PET-OMAD-S (machine-learned potential) gives a neutral Sn-on-I antisite in Sn6As3I2Cl (C2/m) (36-atom cell, from the pure elements) a formation energy of 1.12 eV.
LAK gives a (010) slab of InAlN2 (Pna2_1) (d_slab = 10.0 Å) (remark: doubtful: it includes the strain energy of another functional's geometry) a surface energy of 1.91 J/m².
PET-OMat-S (machine-learned potential) predicts that a (001) slab of beta-cobalt metal (d_slab = 13.9 Å) has a surface energy of 2.60 J/m². Experimentally, Co (Fm-3m) has a mean surface energy of 2.282 J/m² (high temperature, near melting point).
PBE+D3(BJ) gives an atomically thin sheet of BiSbSTe2 (R3m) (1L) (remark: doubtful) an IP of 5.78 eV.
r²SCAN+rVV10 predicts that TiSnS4 (Cm) has a density of states within about 0.4 eV of the Fermi energy of 0.133 states/eV per atom.
GGA-PBEsol predicts that a (11-20) slab of LaLuO3 (lanthanum lutetium oxide) (P3m1) (d_slab = 5.6 Å) has a surface energy of 1.27 J/m².
r²SCAN+rVV10 predicts that the Zn_Ga defect in In2GaAlN4 (P2_1) (1/4 substitution) (remark: doubtful: it includes the strain energy of another functional's geometry) has a substitution energy of 2.49 eV.
GGA-PBEsol gives Pt substituting for Fe (next to 4 Co, 6 Fe and 4 Ni) in Fe3Co2Ni (P4/mmm) (16.7% Pt) a lattice parameter a of 2.671 angstrom, a c lattice constant of 9.495 angstrom, a ⟨d_NN⟩ (dopant site, 14-fold coordination) of 2.693 angstrom and an atomic volume change ΔΩ/Ω_0 of 2.924 %.
HSE06@PBE gives SnPtS4 (P2/m) a computed E_g of 1.33 eV.
PBE+D3(BJ) predicts that a (110) slab of orthorhombic tridymite (silicon(IV) oxide) (C222_1) (d_slab = 4.4 Å) has an IP of 8.35 eV. In experiments on SiO2 (amorphous), the ionisation energy is 9.4 eV.
LDA predicts that a (010) slab of CoCuSi2 (Pmn2_1) (d_slab = 10.4 Å) (remark: doubtful: it includes the strain energy of another functional's geometry) has a surface energy of 2.18 J/m².
GGA-PBE gives the (100) surface of MnP-type NiSi (Pnma) (7.7 Å film) a work function Φ of 4.80 eV. Experiment gives NiSi (Pnma) a work function of 4.7 eV.
r²SCAN predicts that the Ag_Au defect (site 2 of 3) in Au3Cu3Sn5Bi (P3m1) (11.1% Ag doping) has a density of states within about 0.4 eV of the Fermi energy of 0.351 states/eV per atom.
PET-MAD-S 1.6 (machine-learned potential) gives a neutral Si-on-Ge antisite in GeSi4C (Imm2) (30-atom cell, from the pure elements) a formation energy of -0.40 eV.
PBE+D3(BJ) gives a sheet of TiPBr (Pmmn) (1 layer) a computed E_g of 0.00 eV.
r²SCAN predicts that Sc3CuAu2Si3 (Amm2) (remark: doubtful: it includes the strain energy of another functional's geometry) has an excess enthalpy over a mechanical mixture of P31m ScCuSi and P31m ScAuSi of -6.272 meV/atom.